DFT results

transition-state theory on r²SCAN+rVV10 predicts that the reaction Sn-O + H2O → Sn-OH + H-O of one molecule with one Sn-O bond in amorphous-phase SnO$_2$ (at one 2.05 Å bond picked as typical, with the attacked Sn bonded to 6 O, and the leaving O to 3 Sn at angles of 102° and 130° to the bond) (remark: not checked against measurements; a learned potential made the glass; other bonds change too; includes the molecule's move from another atom, where it may react more easily; the attacked bond doesn't fully break; no tunnelling or back reaction) has a log10 of the prefactor in s⁻¹ (including the zero-point term, 25 °C) of 13.0, a log10 of the prefactor in s⁻¹ (including the zero-point term, 400 °C) of 13.1 and a log10 of the prefactor in s⁻¹ (including the zero-point term, 900 °C) of 13.2. transition-state theory on r²SCAN+rVV10 predicts that the reaction Ga-O + H2S → Ga-SH + H-O of one molecule with one Ga-O bond in amorphous-phase Ga$_2$O$_3$ (at one 1.85 Å bond picked as typical, with the attacked Ga bonded to 5 O, and the leaving O to 2 Ga at an angle of 126° to the bond) (remark: not checked against measurements; a learned potential made the glass; other bonds change too; rough, as the saddle's unstable mode wasn't resolved; the attacked bond doesn't fully break; no tunnelling or back reaction) has a log10 of the prefactor in s⁻¹ (including the zero-point term, 25 °C) of 13.3, a log10 of the prefactor in s⁻¹ (including the zero-point term, 400 °C) of 13.0 and a log10 of the prefactor in s⁻¹ (including the zero-point term, 900 °C) of 12.9. transition-state theory on r²SCAN+rVV10 gives the reaction Si-O + H2 → Si-H + H-O of one molecule with one Si-O bond in regular-density glassy SiO$_2$ (structure created by bond switching) (at one 1.62 Å bond picked for a low transition state, with the attacked Si bonded to 4 O, and the leaving O to 2 Si at an angle of 122° to the bond) (remark: not checked against measurements; the glass is a bond-switching model; the attacked bond doesn't fully break; no tunnelling or back reaction) a log10 of the prefactor in s⁻¹ (including the zero-point term, 25 °C) of 11.3, a log10 of the rate constant in s⁻¹ (once the molecule is beside the bond, 400 °C) of -3.6, a log10 of the rate per bond in s⁻¹ (in equilibrium with the gas at 1 bar, 400 °C) of -7.7, a log10 of the prefactor in s⁻¹ (including the zero-point term, 400 °C) of 11.2, a log10 of the rate constant in s⁻¹ (once the molecule is beside the bond, 900 °C) of 2.5 and a log10 of the rate per bond in s⁻¹ (in equilibrium with the gas at 1 bar, 900 °C) of -1.6. transition-state theory on r²SCAN+rVV10 gives the reaction Ge-Se + HCl → Ge-Cl + H-Se of one molecule with one Ge-Se bond in amorphous-phase GeSe$_2$ (at one 2.4 Å bond picked for a low product, with the attacked Ge bonded to 4 Se, and the leaving Se to 2 Ge at an angle of 79° to the bond) (remark: not checked against measurements; a learned potential made the glass; the highest of 3 saddles; no tunnelling or back reaction) a log10 of the prefactor in s⁻¹ (including the zero-point term, 25 °C) of 12.5, a log10 of the rate constant in s⁻¹ (once the molecule is beside the bond, 400 °C) of 5.8, a log10 of the rate per bond in s⁻¹ (in equilibrium with the gas at 1 bar, 400 °C) of 2.6, a log10 of the prefactor in s⁻¹ (including the zero-point term, 400 °C) of 12.2, a log10 of the rate constant in s⁻¹ (once the molecule is beside the bond, 900 °C) of 8.5 and a log10 of the rate per bond in s⁻¹ (in equilibrium with the gas at 1 bar, 900 °C) of 4.2.